First-principles data

- ZrHfC(100) slab in C2/m: r²SCAN work function 4.50 eV
- TaNi2Se3 in P21/m, (10-1) surface: r2SCAN+rVV10 work function 5.08 eV
- La3Cu2Si3 in Cmcm, (170) surface: r²SCAN work function 2.92 eV
- Al₄Ag₈Pr(310) slab in I4/mmm: r²SCAN work function 4.20 eV
- Al₄MnGd(001) slab in Pmma: r²SCAN work function 3.56 eV
- GaZn₃Zr₂(102) slab in Fmmm: r²SCAN work function 4.10 eV
- ZrNi₂Te₃(101̄) slab in P2₁/m: r2SCAN+rVV10 work function 4.88 eV
- SnPdSe(100) slab in P2₁3: r2SCAN+rVV10 work function 5.02 eV
- Sn₅S₆(001) slab in C2/m: r2SCAN+rVV10 work function 4.38 eV
- CuYSb₂(113) slab in P4/nmm: r²SCAN work function 4.12 eV
- CsCl-type BeNi(210) slab, no spin: r²SCAN work function 4.66 eV
- full-Heusler GaNbNi₂(311) slab, no spin: r2SCAN+rVV10 work function 4.53 eV
- Ir₂HfMg(110) slab in Fm3̄m: GGA-PBEsol work function 4.45 eV
- Ag2CuSbTe4 in I-42m, (102) surface: r²SCAN work function 5.25 eV
- Cu₂Te₂Se(11̄1) slab in P1̄: r²SCAN work function 4.87 eV
- GaSrN(110) slab in P4/nmm: r²SCAN work function 2.90 eV
- Nb₅B₆(111) slab in Cmmm: r²SCAN work function 4.19 eV
- HfTaB3 in Cmcm, (131) surface: r²SCAN work function 4.28 eV
- Zr4Os2N in Fd-3m, (100) surface: r²SCAN work function 3.29 eV
- LaTh2As3 in Immm, (103) surface: r2SCAN+rVV10 work function 3.04 eV
- Hf5Si3 in P63/mcm, (0001) surface: r2SCAN+rVV10 work function 3.50 eV
- Co2TaGa in Fm-3m, (211) surface: r2SCAN+rVV10 work function 4.10 eV
- SmMo6S8 in R-3, (01-12) surface: r²SCAN work function 5.13 eV
- Al₅Ba(213̄1) slab in P6/mmm: r2SCAN+rVV10 work function 3.50 eV